First-principles data

| Formula | Symmetry | Theory | Remark | Result |
|---|---|---|---|---|
| CrSr<sub>2</sub>O<sub>3</sub>Br | P4/nmm, #129 | PBEsol+DMFT at 600 K, paramagnetic | - | largest single-axis instantaneous local moment from dynamical mean-field theory 3.04 Bohr magnetons; DMFT long-time local moment along one axis in the paramagnetic state, maximum over sites 2.9 Bohr magnetons; DMFT band gap in the paramagnetic phase 2.2 eV |
| Ni<sub>2</sub>LiKO<sub>4</sub> | Cmcm, #63 | PBEsol+DMFT at 600 K, paramagnetic | - | largest single-axis instantaneous local moment from dynamical mean-field theory 1.35 Bohr magnetons; DMFT long-time local moment along one axis in the paramagnetic state, maximum over sites 1.0 Bohr magnetons |
| Li4CrF7 | F-43m | PBEsol+DMFT at 600 K, paramagnetic | - | largest single-axis instantaneous local moment from dynamical mean-field theory 3.02 Bohr magnetons; DMFT long-time local moment along one axis in the paramagnetic state, maximum over sites 2.9 Bohr magnetons; DMFT band gap in the paramagnetic phase 4.7 eV |
| Tb2NiMnO6 | P21/c | PBEsol+DMFT at 600 K, paramagnetic | 4f moments left out; 4f levels left out | largest single-axis instantaneous local moment from dynamical mean-field theory 3.15 Bohr magnetons; DMFT long-time local moment along one axis in the paramagnetic state, maximum over sites 3.0 Bohr magnetons; DMFT band gap in the paramagnetic phase 2.7 eV |